DFT results

According to PBEsol, a neutral In antisite on the As site (InAs) (site 2 of 2) in In$_{5}$NP$_{2}$As$_{2}$ (space group #8) (30-atom supercell) has a theoretical occupied-unoccupied gap of 0.000 eV. At the PBE0@PBE level, C substituting for N (site 2 of 2) in β-Ge3N4 (space group P63/m) (1 in 16) shows a theoretical occupied-unoccupied gap of 2.783 eV, a total magnetic moment per cell of 1 Bohr magnetons and a maximum local spin moment of 0.247 Bohr magnetons. According to RPBE, N substituting for O (next to 1 Cd and 3 Zn) in CdZnO2 (space group P3m1) (25% N) (remark: doubtful: the moment doesn't fit the electron count, so bands are partly filled on this k-mesh) has a theoretical occupied-unoccupied gap of 0.000 eV. At the LDA level, CuAu-ordered Ga$_{2}$AsSb (+2.4% biaxial strain in the (001) plane) shows a theoretical occupied-unoccupied gap of 0.000 eV.